formula; system; functional; remark; energy of the transition state relative to the neutral dangling bond alone, H2 in the gas and an electron at the conduction edge of Si [eV]
a Si dangling bond (backed by three Si) near the interface of SiO2 on Si(001) (model 3); 0.8 Å into the Si from interface 2, total charge -1, reaction: Si-H + H in a bond of the channel → bare Si + H2; hybrid DFT (HSE06); "one path at one site in one model; the bonds that change differ from those named; this method missed its lab check"; 1.03